We ran GGA-PBEsol on AgZrPd2 (#123) (same cell size and shape as MgZrPd2) and found that its average DOS within approximately ±0.2 eV of the Fermi level is 0.677 states/eV per atom, its average electron speed at the Fermi level is 4.016 10⁵ m/s, its polarization-averaged intraband plasma energy is 5.159 eV, its ab-plane unscreened plasma frequency is 4.643 eV, its free-carrier plasma energy in the c direction is 6.061 eV and its ρ × λ (directional average) is 10.64 10⁻¹⁶ Ω m².
We ran HSE03 on Ti4RuCu (P4/mmm) (on the lattice of Ti4RuAg) and found that its average DOS within approximately ±0.2 eV of the Fermi level is 0.536 states/eV per atom.
We ran vdW-DF3-opt2 on Ni2CuPb (#139) and found that its average DOS within approximately ±0.2 eV of the Fermi level is 0.618 states/eV per atom and its average electron speed at the Fermi level is 4.824 10⁵ m/s.
When ordered Pt3In0.5Al0.5 (#123) is calculated with r²SCAN+rVV10, the average DOS within approximately ±0.2 eV of the Fermi level is 0.701 states/eV per atom.
We ran GGA-PBEsol on WCu2In (#123) and found that its average DOS within approximately ±0.2 eV of the Fermi level is 0.338 states/eV per atom, its average electron speed at the Fermi level is 6.043 10⁵ m/s, its Hill-averaged shear modulus GH is 57.66 GPa, its E_Hill is 154.5 GPa, its stiffness matrix element C11 is 264.3 GPa and its stiffness matrix element C12 is 102.7 GPa.
When CaCo2O6 (P-31m) is calculated with optB86b-vdW, the average DOS within approximately ±0.2 eV of the Fermi level is 0.568 states/eV per atom, the spin polarization near the Fermi level is -93.05 % and the maximum spin magnetic moment on a single atom is 1.072 μ_B.
When YScHf (#107) is calculated with MS-PBEl, the average DOS within approximately ±0.2 eV of the Fermi level is 1.609 states/eV per atom and the average electron speed at the Fermi level is 2.119 10⁵ m/s.
When Ti2V2GeSi (P4mm) is calculated with HSE, the average DOS within approximately ±0.2 eV of the Fermi level is 0.400 states/eV per atom.
We ran r²SCAN+SOC on CaLa2CuAl3Ge2 (Amm2) and found that its average DOS within approximately ±0.2 eV of the Fermi level is 0.429 states/eV per atom.
When Cu3AuN (#221) is calculated with LDA, the average DOS within approximately ±0.2 eV of the Fermi level is 0.459 states/eV per atom.
When LaCuAs (P63/mmc) (on the lattice of LaAgAs) is calculated with WC, the average DOS within approximately ±0.2 eV of the Fermi level is 0.953 states/eV per atom.
We ran r²SCAN+SOC on Mg2YAs2 (#164) and found that its average DOS within approximately ±0.2 eV of the Fermi level is 0.317 states/eV per atom.
We ran GGA-PBEsol on Co5Pd (#164) (pressure: 15 GPa) and found that its average DOS within approximately ±0.2 eV of the Fermi level is 1.042 states/eV per atom, its spin polarization near the Fermi level is -68.38 % and its maximum spin magnetic moment on a single atom is 1.721 μ_B.
We ran LDA on Ge2In2Te5 (#164) and found that its average DOS within approximately ±0.2 eV of the Fermi level is 0.268 states/eV per atom.
When HfGaZn (Imma) (on the lattice of HfGaAl) is calculated with HSE, the average DOS within approximately ±0.2 eV of the Fermi level is 0.423 states/eV per atom.
When TiCu2Zn (#225) (same cell size and shape as ZrCu2Zn) is calculated with LDA, the average DOS within approximately ±0.2 eV of the Fermi level is 0.453 states/eV per atom, the average electron speed at the Fermi level is 4.217 10⁵ m/s, the Hill-averaged shear modulus GH is 42.28 GPa, the E_Hill is 110.5 GPa, the stiffness matrix element C11 is 118.3 GPa and the stiffness matrix element C12 is 84.06 GPa.
We ran OFR2 on Ni4N (#221) (-0.8% isotropic strain within the (001) plane) and found that its average DOS within approximately ±0.2 eV of the Fermi level is 1.552 states/eV per atom, its spin polarization near the Fermi level is -42.65 %, its maximum spin magnetic moment on a single atom is 0.667 μ_B, its elastic strain energy is 1.732 meV per atom and its mean in-plane normal stress in the tension-positive convention is -3.817 GPa.
We ran SOGGA on PtNiGeSi (Pmm2) (at 2.5 GPa) and found that its average DOS within approximately ±0.2 eV of the Fermi level is 0.247 states/eV per atom and its average electron speed at the Fermi level is 6.273 10⁵ m/s.
We ran optB88-vdW on SrPdNi4 (P-6m2) and found that its average DOS within approximately ±0.2 eV of the Fermi level is 1.204 states/eV per atom, its spin polarization near the Fermi level is -41.67 % and its maximum spin magnetic moment on a single atom is 0.458 μ_B.
When CuGePTe (#160) is calculated with r²SCAN, the average DOS within approximately ±0.2 eV of the Fermi level is 0.291 states/eV per atom and the average electron speed at the Fermi level is 4.302 10⁵ m/s.
We ran WC on Pt2AuZn3 (#123) (pressure: 1.5 GPa) and found that its average DOS within approximately ±0.2 eV of the Fermi level is 0.263 states/eV per atom.
When Nb5Mo3 (#123) (+2% (100) biaxial strain, out-of-plane dimension fixed) is calculated with LDA, the average DOS within approximately ±0.2 eV of the Fermi level is 0.840 states/eV per atom.
When ScLaAgCu (#216) is calculated with WC, the average DOS within approximately ±0.2 eV of the Fermi level is 0.974 states/eV per atom.
We ran LDA on Fe9Ge (#12) (pressure: 5 GPa) and found that its average DOS within approximately ±0.2 eV of the Fermi level is 0.895 states/eV per atom, its spin polarization near the Fermi level is -2.61 % and its maximum spin magnetic moment on a single atom is 2.345 μ_B.
We ran r²SCAN+SOC on BaCuSnGe2 (#107) and found that its average DOS within approximately ±0.2 eV of the Fermi level is 0.260 states/eV per atom.
When ScRuGa (#189) is calculated with r²SCAN+SOC, the average DOS within approximately ±0.2 eV of the Fermi level is 0.505 states/eV per atom.
When LuRhAu2 (#123) is calculated with PBEsol+SOC, the average DOS within approximately ±0.2 eV of the Fermi level is 0.147 states/eV per atom.
We ran GGA-PBEsol on YNi2GeP (#107) and found that its average DOS within approximately ±0.2 eV of the Fermi level is 0.450 states/eV per atom, its Hill-averaged shear modulus GH is 75.27 GPa, its E_Hill is 192.8 GPa, its stiffness matrix element C11 is 247.7 GPa, its stiffness matrix element C12 is 69.48 GPa and its stiffness matrix element C13 is 113.5 GPa.
We ran HSEsol on fcc Ca (Fm-3m) (+3% uniaxial strain along [111], other dimensions held) and found that its average DOS within approximately ±0.2 eV of the Fermi level is 0.966 states/eV per atom and its average electron speed at the Fermi level is 5.692 10⁵ m/s.
We ran LDA on WMoN (#12) and found that its average DOS within approximately ±0.2 eV of the Fermi level is 0.539 states/eV per atom.
We ran r²SCAN on Na3O4F (#139) and found that its average DOS within approximately ±0.2 eV of the Fermi level is 0.845 states/eV per atom.
When HfZrMoCu (#99) is calculated with HSE, the average DOS within approximately ±0.2 eV of the Fermi level is 0.690 states/eV per atom and the average electron speed at the Fermi level is 4.607 10⁵ m/s.